[transition-state theory on r2SCAN+rVV10] amorphous SiCN:H with a hydrogen content of 39 at.% (simulation cell Si36N22C28H54), reaction Si-H + H2 → Si-H + H2 of one molecule with one Si-H bond, at one 1.49 Å bond picked for a low transition state, with the attacked Si bonded to 1 H, 2 N and 1 C, and the leaving H to 1 Si (remark: not checked against measurements; the glass is a bond-switching model; other bonds change too; rough, as the saddle's unstable mode wasn't resolved; no tunnelling or back reaction): log10(A/s⁻¹) at 25 °C (ZPE term included in A) = 10.5, log10 rate coefficient (s⁻¹, molecule already at the bond, 400 °C) = -8.0, log10 of the number of reactions per bond per second at 400 °C when equilibrated with the gas at 1 bar = -10.3, log10(A/s⁻¹) at 400 °C (ZPE term included in A) = 10.3, log10 rate coefficient (s⁻¹, molecule already at the bond, 900 °C) = -0.3, log10 of the number of reactions per bond per second at 900 °C when equilibrated with the gas at 1 bar = -2.6